{"formula": "Bi_4 cluster on the clean m-HfO2(-111) surface", "case": "energetically preferred flat adsorption geometry", "xc": "r2SCAN+rVV10", "minimum Bi–Bi distance within the cluster [Å]": 2.90, "distance to the nearest surface O atom [Å]": 2.20, "overall charge state of the cluster from Bader charge analysis [e]": 0.22, "μ_spin(cluster), Hirshfeld [μ_B]": 0.0, "cluster adhesion energy referenced to the unrelaxed gas-phase cluster in its supported shape (positive means bound) [eV]": 2.17}